Calculated properties

- intermediate in the aqueous cleavage of the Si-Br bond of Si(SiH3)3-Br (a cluster model of silicon after a halogen's etch) by water, 3 further explicit waters, in pure water, associative path; at this point: adduct: ωB97M-V/SMD//B3LYP-D4 bond order (Wiberg) of the Si–Br linkage to the departing fragment 0.28, intrinsic atomic orbital partial charge on the central silicon atom 0.33 e, q_IAO(leaving Br) -0.68 e, new-bond Si–O Wiberg index 0.47
- amorphous multicomponent oxide with In, Ga and Zn cations in a mole ratio of 2:1:3, Zn atom (neighbours O at 1.86, 1.91 and 1.99 Å; H at 1.71 Å; nearest metal Zn at 2.69 Å; 1.71 Å from the defect) at interstitial H (charge 0; as H on metal; nearest metals Zn at 1.7 Å, Zn at 1.8 Å, Zn at 2.1 Å, Zn at 3.5 Å and Ga at 3.5 Å): HSE06 on r2SCAN geometries (remark: a learned potential made the glass; the structure isn't a minimum in HSE06; the isotropic part lacks core polarization; this form is never the stable one in HSE06) A_iso(⁶⁷Zn) -32.2 MHz, ⁶⁷Zn hyperfine principal value (smallest in magnitude) -15.2 MHz, ⁶⁷Zn hyperfine coupling A_yy (intermediate-magnitude principal value) -37.9 MHz, largest-magnitude principal value of the ⁶⁷Zn hyperfine tensor -43.5 MHz
- clean (0001) surface of ruthenium, (2,4-dimethylpentadienyl)(ethylcyclopentadienyl)ruthenium adsorbed on a full inhibitor layer of butylphosphonic acid (bound by BuPO3H2 → PC4H10O3* + ½ H2; 5.7 per nm²), cell footprint 1.57 nm²: optB88-vdW//r2SCAN+rVV10 (remark: not checked against measurements; the reference layer relaxed to a lower form) non-dissociative adsorption energy (negative if bound) -0.79 eV
- pristine molybdenum (110) substrate, Cl atom (in Cl4Ta; bonded to Ta, and to Mo of the surface; one of 2 alike) of the adsorbed product of the step TaCl5 → TaCl4* + Cl*, areal coverage of 0.89 per square nanometer: RPBE ΔSCF on r2SCAN+rVV10 geometries (remark: its lab check passed, but had no case like this; the product may have lower forms) Cl 2p3/2 core-level binding energy relative to E_F (calibrated against one experimental peak) 199.11 eV
- 4H-SiC [P63mc], interstitial B, 4H polytype, charge +1: GGA-PBEsol (remark: from a small supercell, whose images affect the defect strongly) on-site IFC of B (softest axis) 9.1 eV/Å², intermediate principal value of the onsite force-constant tensor Φ_ii of the boron atom 13.4 eV/Å², B self-force constant along the stiffest principal axis 13.4 eV/Å²
- the gas-phase dissociative electron attachment e⁻ + AcOMe → CH3C(O)OCH2⁻ + H, parent molecule: methyl acetate: ωB97M-V//ωB97X-D3(BJ) (remark: not checked against measurements) 0 K thermochemical threshold energy 3.63 eV
- gas-phase dissociative ionization e⁻ + GaMe3 → GaMe2 + CH3⁺ + 2 e⁻: r2SCAN-D4//ωB97X-D3(BJ) (remark: not checked against measurements) 0 K thermochemical threshold energy 13.13 eV
- B4C [Cm], H on C's site, on the 2a site with 4 B neighbours at a mean 1.56 Å: r2SCAN with HSE06 band edges (remark: the host's gap may be too narrow; this method missed its lab check) (1+/0) defect level above the top of the valence band 0.43 eV, (1+/0) defect level below the bottom of the conduction band 3.36 eV, (0/1-) defect level above the top of the valence band 1.10 eV, (0/1-) defect level below the bottom of the conduction band 2.69 eV
- Hf site occupied by La in a stack of amorphous HfO₂ between two TiN(001) contacts with an extra 5.2 O per nm², 2.9 Å from the outermost electrode layer at interface 1, site with 1 N + 7 O nearest neighbours, areal density 8.6×10¹³ cm⁻²: HSE (remark: one site in one model) Bader electron transfer from the defect to the electrode -0.40, charge state of the La atom by Bader charge partitioning 2.22 e
- amorphous SiO₂ with 4.1 OH/nm², Mo(CO)6 adsorbed on a full inhibitor layer of acetic acid (bound by AcOH + OH* → C2H3O2* + H2O; 3.4 per nm²), cell footprint 1.45 nm²: HSE06-D3(BJ)//r2SCAN+rVV10 (remark: not checked against measurements; one patch of a glass that a learned potential made; the slab has a lower form) non-dissociative adsorption energy (negative if bound) -0.73 eV
- gas-phase reaction MoOF4 + Si(NH2)(OSiH3)3 → Mo(NHSi(OSiH3)3)(OH)F4, second reactant: a molecular model of an amino group on oxide; surface modeled: silicon oxynitride: transition-state theory with Eckart tunneling on ωB97M-V//ωB97X-D3(BJ) (remark: not checked against measurements) log10(k_∞/cm³ molecule⁻¹ s⁻¹) at 100 °C -35.8, log10(k_∞/cm³ molecule⁻¹ s⁻¹) at 200 °C -31.9, log10(k_∞/cm³ molecule⁻¹ s⁻¹) at 300 °C -29.3, log10(k_∞/cm³ molecule⁻¹ s⁻¹) at 400 °C -27.4
- interstitial H in amorphous InGaZnO4 of low density (5.24 g/cm³), charge -1, as a hydroxyl whose O is bonded to Zn at 2.15 Å, In at 2.21 Å, In at 2.31 Å, with the next O 2.83 Å from H: r²SCAN (remark: a learned potential made the glass; this method's wavenumbers just missed their lab check) harmonic O–H stretch wavenumber 3744 cm-1, length of the O–H bond 0.967 Å, Bader charge of the hydrogen atom 0.58 e
- hydroxylated α-Al2O3(0001), with 15.3 bridging OH per nm², O atom (in C2H6AlO3; bonded to 2 O) of the adsorbed product of the step O-AlMe2* + O3 → O-AlMe(CH2-OOOH)* (earlier: AlMe3 monomer binds at O-H and loses Me as CH4), coverage 0.73 per nm²: HSE06 ΔSCF on r2SCAN+rVV10 geometries (remark: not checked against measurements; the product may have lower forms; less sure, as electrons probably drifted into a level that the hole pulls down) core-level O 1s binding-energy shift (relative to O bonded to 2 O in gaseous O3) -8.86 eV
- gaseous PF3, name: phosphorus trifluoride: B2GP-PLYP-D3(BJ)//ωB97X-D3(BJ) IP_vert 12.14 eV
- the aqueous oxidation of the Ge-Si bond of Ge(SiH3)(OH)2-SiH3 (a cluster model of SiGe) by HO2⁻, 1 further explicit water, etchant at 1 mol/L, multistep oxidation: ωB97M-V/SMD//B3LYP-D4 (remark: this method missed its lab check; the change with temperature is unreliable; with so few waters the separated reactants lie too high, so the etchant seems too reactive; ωB97M-V's barriers for Ge and SiGe are far above those from measured etch rates) overall free-energy barrier ΔG‡ (80 °C, largest climb from the reactants or any earlier minimum) 37.1 kJ mol⁻¹, base-10 logarithm of the per-bond Eyring rate in s⁻¹ at 80 °C and an etchant concentration of 1 mol L⁻¹ 7.4
- H-covered GaP(001)-2×2, neutral Zn atom on Ga's site, one H on each dimer, 1.18 nm² cell: r2SCAN+rVV10 average Zn–host bond length for Zn in the second atomic layer 2.40 Å, mean length of the Zn atom's bonds to the host (in the fourth atomic layer) 2.39 Å, mean bond length ⟨d(Zn–host)⟩ for Zn at a site in the 6th atomic layer 2.34 Å, mean length of the Zn atom's bonds to the host (in the eighth atomic layer) 2.35 Å, mean length of the Zn atom's bonds to the host (in the tenth atomic layer) 2.34 Å